First-principles data

- gaseous Ga2(C7H17N2O)2(Me)4 in the saturated vapor over solid Ga2(C7H17N2O)2(Me)4 (C7H17N2O has SMILES CN(C)CC([O-])CN(C)C), ordered model of a disordered molecular crystal, space group P-1, Z = 1 (primitive cell), hypothetical packing from the In analogue: rev-vdW-DF2 (remark: this method missed its lab check on differences between like compounds; melting and decomposition are ignored; this method overstates metal-organics' vapor pressures, on average over tenfold; this functional's sublimation energies depend on the pseudopotentials) mole fraction at the temperature giving a vapor pressure of 1 Torr 0.00090
- gaseous AlC8H20NO in the saturated vapor over solid Al2(C6H14NO)2(Me)4 (C6H14NO has SMILES CC(C)N([O-])C(C)C), molecular solid crystallizing in P-1, primitive cell containing 1 formula unit: r2SCAN-D4//rev-vdW-DF2 (remark: the same calculation in rev-vdW-DF2 missed its lab check on differences between like compounds; melting and decomposition are ignored; this method overstates metal-organics' vapor pressures, on average over tenfold; a very soft mode may overstate the entropy and pressure) mole fraction at the temperature giving a vapor pressure of 1 Torr 2.4e-05
- gaseous InC7H16N in the saturated vapor over solid In2(C5H10N)2(Me)4 (C5H10N has SMILES [NH-]C1CCCC1), molecular crystal, space group P21, hypothetical packing copied from the Al analogue: rev-vdW-DF2 (remark: this method missed its lab check on differences between like compounds; melting and decomposition are ignored; this method overstates metal-organics' vapor pressures, on average over tenfold; the real compound may be bridged, and far less volatile; this functional's sublimation energies depend on the pseudopotentials) mole fraction at the temperature giving a vapor pressure of 1 Torr 2.4e-06
- gaseous Zn2(S2CNEt2)4 in the saturated vapor over solid Zn2(S2CNEt2)4, molecular crystal, space group P21/c, 2 formula units per primitive cell: rev-vdW-DF2 (remark: this method missed its lab check on differences between like compounds; melting and decomposition are ignored; this method overstates metal-organics' vapor pressures, on average over tenfold; this functional's sublimation energies depend on the pseudopotentials) mole fraction at the temperature giving a vapor pressure of 1 Torr 1.9e-06